Computed values

ordered GeTe₀.₂Se₀.₈ [C2/m], (001)-oriented surface by r²SCAN+rVV10 (remark: perhaps lowered by a distortion) => γ_surf 0.35 J/m²
NaBa₄Al₂B₈O₁₈Cl₃ [P4₂nm], (110)-oriented surface by DFT-r2SCAN => γ_surf 0.92 J/m²
LiNbO3-type PbZnO₃ [R3c], (202̄5)-oriented surface by r²SCAN+rVV10 (remark: may be polar) => γ_surf 1.57 J/m²
K₃BiO₄ [P1̄], (011̄)-oriented surface by DFT-r2SCAN => γ_surf 0.36 J/m²
CaAgIn₄ [Cmcm], (010)-oriented surface by DFT-r2SCAN => γ_surf 0.65 J/m²
ordered NaI₀.₅Cl₀.₅ [R3̄m], (101̄4)-oriented surface by r²SCAN+rVV10 => γ_surf 0.20 J/m²
nickeline (NiAs) [P63/mmc], (10-10) surface, no spin by DFT-PBEsol => γ_surf 1.01 J/m²
tetragonal calcium disilicide, (105)-oriented surface by DFT-r2SCAN => γ_surf 0.81 J/m²
Cd4ZnTe5 [I-4], (310) surface by r²SCAN+rVV10 => γ_surf 0.48 J/m²
CuNiPdO4 [Imma], (101) surface by DFT-r2SCAN => γ_surf 1.16 J/m²
Ag₂GaAlTe₄ [I4̄], (101)-oriented surface by r²SCAN+rVV10 => γ_surf 0.42 J/m²
Ca₂₃ZnTi₄O₃₂ [Cmmm], (001)-oriented surface by DFT-r2SCAN => γ_surf 0.73 J/m²
AgZnGaS₃ [C222₁], (100)-oriented surface by DFT-r2SCAN => γ_surf 0.59 J/m²
Ni₁₃Ga₉ [C2/m], (201̄)-oriented surface, no spin by DFT-r2SCAN => γ_surf 1.95 J/m²
Hf₂V₃Co [R3̄m], (101̄4)-oriented surface, no spin by DFT-r2SCAN => γ_surf 2.80 J/m²
InSn₄Bi [C2/m], (310)-oriented surface by DFT-r2SCAN => γ_surf 0.16 J/m²
pyrochlore mercury pyroantimonate, (111)-oriented surface by DFT-PBEsol => γ_surf 1.19 J/m²
CeNi2Si2 [I4/mmm], (112) surface by DFT-r2SCAN => γ_surf 1.62 J/m²
SrNi₂Pt₃ [P6/mmm], (112̄0)-oriented surface by DFT-r2SCAN => γ_surf 1.73 J/m²
Li₂(BF₄)F [I4₁/amd], (110)-oriented surface by DFT-r2SCAN => γ_surf 0.38 J/m²
ZnAlAsTe [R3m], (11-20) surface by r²SCAN+rVV10 => γ_surf 0.64 J/m²
Sr6P3N [R-3], (21-34) surface by DFT-r2SCAN => γ_surf 0.65 J/m²
Cu₂ZnSiTe₂Se₂ [C2], (210)-oriented surface by DFT-r2SCAN => γ_surf 0.41 J/m²
ordered Mg₀.₂₅Cd₀.₇₅Te [I4̄2m], (110)-oriented surface by r²SCAN+rVV10 => γ_surf 0.40 J/m²
Nb₄Au [R3̄m], (011̄2)-oriented surface by DFT-r2SCAN => γ_surf 2.05 J/m²
Ba₆PtTi₅O₁₈ [P3m1], (011̄2)-oriented surface by r²SCAN+rVV10 (remark: may be polar) => γ_surf 1.54 J/m²
CuCd₂InS₄ [I4̄2m], (101)-oriented surface by DFT-r2SCAN => γ_surf 0.52 J/m²
V₂Rh₅Ge [P4/mmm], (111)-oriented surface by DFT-r2SCAN => γ_surf 2.24 J/m²
Cd8Te7Se [F-43m], (331) surface by r²SCAN+rVV10 => γ_surf 0.47 J/m²
TaNiSi [Pnma], (210)-oriented surface, no spin by r²SCAN+rVV10 => γ_surf 2.71 J/m²
HfTi₄N₄ [C2/m], (312̄)-oriented surface by r²SCAN+rVV10 => γ_surf 1.90 J/m²
AgGe2Te3 [Immm], (103) surface by r²SCAN+rVV10 => γ_surf 0.38 J/m²